- TiHfGe2Si2 (C2): r2SCAN meta-GGA mean distance between the hafnium site and the 10 closest atoms 2.793 Å
- ordered HfGe0.5Si1.5 (C2, #5): r2SCAN meta-GGA mean distance between the hafnium site and the 10 closest atoms 2.824 Å
- ordered Zr0.25Hf0.75Si2 (Cm, #8): DFT (PBEsol) mean distance between the hafnium site and the 10 closest atoms 2.767 Å
- ordered Zr0.5Hf0.5Si2 (P2/c, #13): DFT (PBEsol) mean distance between the hafnium site and the 10 closest atoms 2.799 Å